Simulation summary

With PET-OMAD-S (machine-learned potential), we obtain for VTiTa2C4 (space group P2/m) (biaxial ε_∥ = +2%, (010) plane) an energy relative to the unstrained cell of 13.44 meV/atom and a mean in-plane stress, positive in tension of 10.44 GPa.
Calculations on SrSbP (space group P4/nmm) (+2.4% biaxial strain in the (001) plane) with DFT (PBEsol) yield an energy relative to the unstrained cell of 12.12 meV/atom and a mean in-plane stress, positive in tension of 2.716 GPa.
With PET-MAD-S 1.6 (machine-learned potential), we obtain for a two-dimensional structure of BiSb3Se4Te2 (+1.6% in-plane biaxial strain) an energy relative to the unstrained cell of 3.353 meV/atom and a mean in-plane stress, positive in tension of 1.071 N/m.
Calculations on MnFeAs (space group P-62m) (+3% biaxial strain in the (10-10) plane, other dimensions held) with PET-OMat-S (machine-learned potential) yield an energy relative to the unstrained cell of 22.94 meV/atom and a mean in-plane stress, positive in tension of 8.614 GPa.
With PET-OMat-S (machine-learned potential), we obtain for Al3Zr3C5 (space group P6_3/mmc) ((10-10) biaxial strain, ε_∥ = -4.5%, ε_⊥ = 0) an energy relative to the unstrained cell of 80.35 meV/atom and a mean in-plane stress, positive in tension of -25.75 GPa.
With Stillinger-Weber (force field), we obtain for Zn5Se4Te (space group I-4m2) (+4.5% shear strain between [110] and [001]) an energy relative to the unstrained cell of 4.935 meV/atom and a shear stress of 1.507 GPa.
With DFT (PBE), we obtain for a two-dimensional structure of GaInSSe (+0.75% in-plane biaxial strain) an energy relative to the unstrained cell of 0.607 meV/atom and a mean in-plane stress, positive in tension of 0.555 N/m.
Calculations on MoW3Se8 (space group P-6m2) (uniaxial strain ∥ [1-100]: +1.5%, transverse dimensions constant) with GFN1-xTB (tight binding) yield an energy relative to the unstrained cell of 2.149 meV/atom and a uniaxial stress, positive in tension of 2.364 GPa.
With MACE-MPA-0 (machine-learned potential), we obtain for GaInZn3O6 (space group R3m) (under uniaxial strain of +2% in the [0001] direction) an energy relative to the unstrained cell of 2.551 meV/atom and a uniaxial stress, positive in tension of 3.347 GPa.
With SevenNet-l3i5 (machine-learned potential), we obtain for a two-dimensional structure of Hf2S2SeTe (-1.2% in-plane biaxial strain) an energy relative to the unstrained cell of 2.644 meV/atom and a mean in-plane stress, positive in tension of -0.880 N/m.
Calculations on SiO2 (space group P6_322) (biaxial ε_∥ = +1.2%, (0001) plane) with DFT (PBEsol) yield an energy relative to the unstrained cell of 0.664 meV/atom and a mean in-plane stress, positive in tension of 0.634 GPa.
With PET-OMat-S (machine-learned potential), we obtain for a two-dimensional structure of MoSnNb2S8 (uniaxial Δa/a_0 = +0.8%, with a the shortest lattice vector) an energy relative to the unstrained cell of 0.343 meV/atom and a uniaxial stress, positive in tension of 0.427 N/m.
Calculations on a two-dimensional structure of Pt2SnS2Te3Se (uniaxial Δa/a_0 = +1.2%, with a the shortest lattice vector) with PET-MAD-S 1.6 (machine-learned potential) yield an energy relative to the unstrained cell of 1.172 meV/atom and a uniaxial stress, positive in tension of 0.740 N/m.
With PET-MAD-S 1.6 (machine-learned potential), we obtain for Pb5Se3Te2 (space group C2/m) (biaxial ε_∥ = -1%, (001) plane) an energy relative to the unstrained cell of 1.488 meV/atom and a mean in-plane stress, positive in tension of -0.750 GPa.
With SevenNet-0+D3(BJ) (machine-learned potential), we obtain for stannite HgCu2GeS4 (space group I-42m) (biaxial ε_∥ = +1.5%, (001) plane) an energy relative to the unstrained cell of 1.719 meV/atom and a mean in-plane stress, positive in tension of 0.934 GPa.
With r2SCAN meta-GGA, we obtain for 4H-SiC (space group P63mc) (+1.5% biaxial strain in the (0001) plane) an energy relative to the unstrained cell of 8.648 meV/atom and a mean in-plane stress, positive in tension of 8.736 GPa.
Calculations on cubic perovskite MgKH3 (biaxial ε_∥ = -0.75%, (001) plane) with r2SCAN meta-GGA yield an energy relative to the unstrained cell of 0.478 meV/atom and a mean in-plane stress, positive in tension of -0.642 GPa.
With RPBE, we obtain for TlAlF4 (space group P4/mmm) (-1.5% uniaxial strain along [001]) an energy relative to the unstrained cell of 0.752 meV/atom and a uniaxial stress, positive in tension of -1.057 GPa.
Calculations on AlInCu2O4 (space group C2/m) (biaxial ε_∥ = +0.5%, (010) plane) with PET-OMat-S (machine-learned potential) yield an energy relative to the unstrained cell of 0.554 meV/atom and a mean in-plane stress, positive in tension of 1.502 GPa.
Calculations on Al3GaO6 (space group R3) (under uniaxial strain of +3% in the [0001] direction) with PET-OMAD-S (machine-learned potential) yield an energy relative to the unstrained cell of 8.692 meV/atom and a uniaxial stress, positive in tension of 10.69 GPa.
With MACE-MPA-0 (machine-learned potential), we obtain for In3Sc4YN8 (space group Pm) (biaxial ε_∥ = +1%, (001) plane) an energy relative to the unstrained cell of 2.905 meV/atom and a mean in-plane stress, positive in tension of 3.680 GPa.
With SevenNet-0 (machine-learned potential), we obtain for TaGaCGe (space group P3m1) (biaxial ε_∥ = +1%, (0001) plane) (remark: doubtful: it relaxed to a cell whose proportions differ from the given one's by over 8%) an energy relative to the unstrained cell of 1.178 meV/atom and a mean in-plane stress, positive in tension of 1.111 GPa.
With DFT (PBEsol), we obtain for NbTaY2O8 (space group C2) (under uniaxial strain of -2.4% in the [100] direction) an energy relative to the unstrained cell of 4.729 meV/atom and a uniaxial stress, positive in tension of -5.224 GPa.
Calculations on Ni9PtFeMn (space group P4mm) (biaxial ε_∥ = -2.4%, (110) plane) with MACE-MPA-0 (machine-learned potential) yield an energy relative to the unstrained cell of 16.97 meV/atom and a mean in-plane stress, positive in tension of -9.937 GPa.
Calculations on BaSrTi2O6 (space group Fm-3m) (-3% biaxial strain in the (001) plane) with PET-OMAD-S (machine-learned potential) yield an energy relative to the unstrained cell of 26.22 meV/atom and a mean in-plane stress, positive in tension of -12.28 GPa.
Calculations on CoB (space group Pnma) (biaxial ε_∥ = -1.5%, (001) plane) with CHGNet 0.3.0 (machine-learned potential) yield an energy relative to the unstrained cell of 3.212 meV/atom and a mean in-plane stress, positive in tension of -4.231 GPa.
Calculations on ZnSnCd2O4 (space group Pm) (biaxial ε_∥ = -1.2%, (001) plane) with PBE+D3(BJ) yield an energy relative to the unstrained cell of 1.513 meV/atom and a mean in-plane stress, positive in tension of -1.230 GPa.
Calculations on Ga4InPSb4 (space group R3m) ((10-10) biaxial strain, ε_∥ = +3%, ε_⊥ = 0) with PET-OMat-S (machine-learned potential) yield an energy relative to the unstrained cell of 16.64 meV/atom and a mean in-plane stress, positive in tension of 2.810 GPa.
With GFN1-xTB (tight binding), we obtain for a two-dimensional structure of ZrS2 (uniaxial Δa/a_0 = +1.5%, with a the shortest lattice vector) an energy relative to the unstrained cell of 1.326 meV/atom and a uniaxial stress, positive in tension of 0.680 N/m.
With DFT (PBEsol), we obtain for cubic SnCsI3 ((111) biaxial strain, ε_∥ = -2.4%, ε_⊥ = 0) (remark: doubtful) an energy relative to the unstrained cell of 6.496 meV/atom.
Calculations on GeSi3O8 (space group Immm) (biaxial ε_∥ = +0.75%, (001) plane) with DFT (PBE) yield an energy relative to the unstrained cell of 2.193 meV/atom and a mean in-plane stress, positive in tension of 5.333 GPa.
Calculations on SnGeSb2Te5 (space group R3m) (-2.4% biaxial strain in the (0001) plane) with r²SCAN+rVV10 yield an energy relative to the unstrained cell of 9.288 meV/atom and a mean in-plane stress, positive in tension of -1.872 GPa.